{"formula": "tetragonal Mg₂ZrPt₅", "sg": "I4/mmm", "xc": "r2SCAN meta-GGA", "energy of formation [eV/atom]": -0.97}